Computed values

a-Ga-Zn-O (cation ratio Ga:Zn = 1:5), O atom (bonded to 4 Zn; 3.46 Å from the defect) at interstitial H (charge -1; as a hydroxyl; nearest metals Zn at 2.2 Å, Zn at 2.3 Å, Zn at 2.3 Å, Zn at 2.4 Å and Zn at 2.5 Å) by LAK on r2SCAN geometries (remark: such values missed their lab check; a learned potential made the glass; it may ionize in a larger cell; metals trap two of the electrons, and in HSE06 such forms are almost never as stable as charge +1) => C_Q(¹⁷O) 3.60 MHz
a-Ga-Zn-O (cation ratio Ga:Zn = 5:1), O atom (bonded to 2 Ga and 1 Zn; 3.05 Å from the defect) at an O vacancy holding two H (charge +2; as one H on metal and a hydroxyl; the missing O was bonded to 3 Ga; nearest metals Ga at 1.8 Å, Ga at 1.8 Å, Ga at 2.5 Å, Ga at 3.3 Å and Ga at 3.4 Å) by r2SCAN (remark: such values missed their lab check; a learned potential made the glass) => C_Q(¹⁷O) 5.33 MHz, quadrupolar asymmetry 0.71
amorphous InGaZnO_x (In/Ga/Zn molar ratio 2/3/1), O atom (bonded to 1 In and 2 Ga; to 1 In and 3 Ga without the defect; 2.90 Å from the defect) at an O vacancy (charge +2; the missing O was bonded to 2 In and 1 Ga; nearest metals In at 2.1 Å, In at 2.4 Å, Ga at 2.8 Å, Ga at 3.1 Å and Zn at 3.3 Å) by LAK on r2SCAN geometries (remark: such values missed their lab check; a learned potential made the glass; includes a lasting rearrangement of the glass) => C_Q(¹⁷O) -3.32 MHz
amorphous InGaZnO_x (In/Ga/Zn molar ratio 1/1/2), O atom (bonded to 2 In and 1 Ga; 3.34 Å from the defect) at interstitial H (charge -1; as H on metal; nearest metals Zn at 1.7 Å, Ga at 1.7 Å, Zn at 2.6 Å, Ga at 3.2 Å and In at 3.3 Å) by r2SCAN (remark: such values missed their lab check; a learned potential made the glass; usually not the lowest form at this charge; includes a lasting rearrangement of the glass) => C_Q(¹⁷O) 4.77 MHz, quadrupolar asymmetry 0.61
amorphous InGaZnO_x (In/Ga/Zn molar ratio 1/1/4), O atom (bonded to 1 In and 2 Zn; 2.94 Å from the defect) at an O vacancy holding one H (charge -1; as H on metal; the missing O was bonded to 1 Ga and 2 Zn; nearest metals Ga at 1.6 Å, Zn at 1.7 Å, Zn at 2.3 Å, Zn at 3.1 Å and Zn at 3.2 Å) by LAK on r2SCAN geometries (remark: such values missed their lab check; a learned potential made the glass; metals trap two of the electrons, and in HSE06 such forms are almost never as stable as charge +1) => C_Q(¹⁷O) 4.21 MHz
a-In-Ga-O (cation ratio In:Ga = 3:1), O atom (bonded to 4 In; 3.55 Å from the defect) at interstitial H (charge -1; as H on metal; nearest metals Ga at 1.6 Å, In at 2.3 Å, In at 3.0 Å, Ga at 3.4 Å and In at 3.5 Å) by HSE06 on r2SCAN geometries (remark: such values missed their lab check; a learned potential made the glass; usually not the lowest form at this charge; includes a lasting rearrangement of the glass) => C_Q(¹⁷O) -1.76 MHz
a-In-Zn-O (cation ratio In:Zn = 1:1), O atom (bonded to 3 In; 3.60 Å from the defect) at an O vacancy (charge 0; the missing O was bonded to 3 In and 1 Zn; nearest metals Zn at 1.6 Å, In at 2.0 Å, In at 2.0 Å, In at 2.9 Å and In at 3.1 Å) by HSE06 on r2SCAN geometries (remark: such values missed their lab check; a learned potential made the glass) => C_Q(¹⁷O) 4.76 MHz
a-In-Zn-O (cation ratio In:Zn = 2:1), O atom (bonded to 2 In and 2 Zn; 2.99 Å from the defect) at two interstitial H from a split H2 (charge 0; as one H on metal and a hydroxyl; the metals nearest to either H are Zn at 1.6 Å, Zn at 1.7 Å, In at 2.6 Å, Zn at 2.6 Å and In at 2.6 Å) by r2SCAN (remark: such values missed their lab check; a learned potential made the glass) => C_Q(¹⁷O) 1.80 MHz, quadrupolar asymmetry 0.06
amorphous InGaZnO_x (In/Ga/Zn molar ratio 1/2/1), O atom (bonded to 1 In, 1 Ga and 1 Zn at 1.82 to 2.05 Å), melt-quench model no. 6, without defects by r2SCAN with semicore states (remark: such values missed their lab check; a learned potential made the glass) => C_Q(¹⁷O) 4.97 MHz
a-Ga-Zn-O (cation ratio Ga:Zn = 2:1), O atom (bonded to 2 Ga and 1 Zn; 3.00 Å from the defect) at an O vacancy (charge 0; the missing O was bonded to 2 Ga and 1 Zn; nearest metals Ga at 1.5 Å, Ga at 1.5 Å, Zn at 2.3 Å, Ga at 2.9 Å and Ga at 3.3 Å) by LAK on r2SCAN geometries (remark: such values missed their lab check; a learned potential made the glass) => C_Q(¹⁷O) 4.70 MHz
amorphous InGaZnO_x (In/Ga/Zn molar ratio 3/2/1), O atom (bonded to 1 Ga and 3 Zn; 2.71 Å from the defect) at an O vacancy holding one H (charge +1; as H on metal; the missing O was bonded to 1 In, 1 Ga and 2 Zn; nearest metals In at 2.0 Å, Zn at 2.1 Å, Zn at 2.3 Å, Ga at 2.5 Å and In at 3.6 Å) by HSE06 on r2SCAN geometries (remark: such values missed their lab check; a learned potential made the glass; includes a lasting rearrangement of the glass) => C_Q(¹⁷O) -2.46 MHz
a-Ga-Zn-O (cation ratio Ga:Zn = 1:2), O atom (bonded to 2 Ga and 1 Zn; 3.05 Å from the defect) at an O vacancy (charge +2; the missing O was bonded to 2 Ga and 1 Zn; nearest metals Zn at 2.8 Å, Ga at 2.9 Å, Ga at 3.0 Å, Zn at 3.0 Å and Ga at 3.3 Å) by r2SCAN (remark: such values missed their lab check; a learned potential made the glass; includes a lasting rearrangement of the glass) => C_Q(¹⁷O) 5.31 MHz, quadrupolar asymmetry 0.65
a-In-Zn-O (cation ratio In:Zn = 1:2), O atom (bonded to 1 In and 3 Zn at 1.99 to 2.27 Å), melt-quench model no. 5, without defects by LAK on r2SCAN geometries (remark: such values missed their lab check; a learned potential made the glass; the sign means little, as η is near 1) => C_Q(¹⁷O) 3.53 MHz
amorphous InGaZnO_x (In/Ga/Zn molar ratio 2/1/3), O atom (bonded to 2 In and 1 Zn; 3.46 Å from the defect) at an O vacancy holding two H (charge +2; as one H on metal and a hydroxyl; the missing O was bonded to 1 Ga and 3 Zn; nearest metals Zn at 1.9 Å, Zn at 2.0 Å, Zn at 2.3 Å, Ga at 3.1 Å and Zn at 3.4 Å) by HSE06 on r2SCAN geometries (remark: such values missed their lab check; a learned potential made the glass) => C_Q(¹⁷O) -4.23 MHz
amorphous In-Ga-Zn oxide (In:Ga:Zn = 5:1:6), O atom (neighbours Zn at 1.90 Å (which has 4 O), Zn at 2.01 Å (5 O), In at 2.06 Å (5 O); 3.16 Å from the defect) at an O vacancy holding one H (charge -1; as H on metal; the missing O was bonded to 3 In and 1 Zn; nearest metals Zn at 1.7 Å, In at 1.9 Å, In at 2.7 Å, Zn at 3.1 Å and In at 3.2 Å) by LAK on r2SCAN geometries (remark: such values missed their lab check; a learned potential made the glass; metals trap two of the electrons, and in HSE06 such forms are almost never as stable as charge +1) => C_Q(¹⁷O) -2.69 MHz, quadrupolar asymmetry 0.74
amorphous InGaZnO_x (In/Ga/Zn molar ratio 3/1/1), O atom (bonded to 3 In; to 4 In without the defect; 2.21 Å from the defect) at an O vacancy (charge +2; the missing O was bonded to 1 In, 1 Ga and 1 Zn; nearest metals In at 2.1 Å, Ga at 2.1 Å, Zn at 2.4 Å, In at 3.2 Å and Ga at 3.3 Å) by HSE06 on r2SCAN geometries (remark: such values missed their lab check; a learned potential made the glass) => C_Q(¹⁷O) 5.70 MHz